Calculated properties

When the (101) surface plane of tetragonal La2NiO4 in I4/mmm, no. 139 (terminated by NiO over O and, on the other side, terminated by O over La) is calculated with r2SCAN+U, the mean surface energy is 0.96 J/m² and the mean tensile surface stress averaged over directions is 0.4 N/m.
When an interstitial Li atom in β-zinc pyrophosphate (growth conditions giving the lowest defect formation energy) is calculated with r2SCAN with HSE06 band edges (remark: further charges may be stable), the formation energy with Fermi level in mid gap is 0.91 eV.
When the (10-1) surface plane of monoclinic CuMn(PO4)2 in P21/m, no. 11 (terminated by 2 O over O) is calculated with r2SCAN, the surface energy is 0.58 J/m².
When the interchange of one As atom and one Te atom in β-arsenic tritelluride in R-3m, no. 166 (charge: 0) is calculated with r2SCAN+rVV10, the energy to exchange two nearby atoms is 0.55 eV.